Simulation summary

Within WC, CaBe2P2(11-20) [P-3m1] (9.3 Å thick) (remark: doubtful: it includes the strain energy of another functional's geometry) is found to have a surface energy of 0.99 J/m².